* intermetallic Pr12Ni6Zn [Im-3]: r2SCAN with the coupling to phonons Sommerfeld constant from r2SCAN with any spin-orbit coupling correction included 54.41 mJ/(mol K²)
* SrCrReO6 (strontium chromium rhenium oxide) [P312], (0001) facet: r²SCAN E_surf 0.88 J/m^2